DFT results

At the harmonic transition-state theory on optB88-vdW//rev-vdW-DF2 level, the elementary step *Ti(NH) → *TiN + *H over N/Ti-terminated TiN(100) (remark: the same calculation in rev-vdW-DF2 missed its lab check on barriers; the barrier may be too low, as DFT didn't follow the whole path) shows a log10 of the forward rate constant in s⁻¹ (200 °C) of 4.8, a log10 of the forward rate constant in s⁻¹ (300 °C) of 6.1, a log10 of the forward rate constant in s⁻¹ (400 °C) of 7.0 and a log10 of the backward rate constant in s⁻¹ (300 °C, per site at unit coverages) of 10.4.
According to harmonic transition-state theory on optB88-vdW//rev-vdW-DF2, the reaction Mo(EtCp)2* + O* → Mo(cyclo[C(CH2CH2)CHCHCHCH])(EtCp)* + OH* on Mo(110) (remark: the same calculation in rev-vdW-DF2 missed its lab check on barriers) has a log10 of the forward rate constant in s⁻¹ (200 °C, per site at unit coverages) of -3.8, a log10 of the forward rate constant in s⁻¹ (300 °C, per site at unit coverages) of -1.0, a log10 of the forward rate constant in s⁻¹ (400 °C, per site at unit coverages) of 1.0 and a log10 of the backward rate constant in s⁻¹ (300 °C, per site at unit coverages) of 6.8.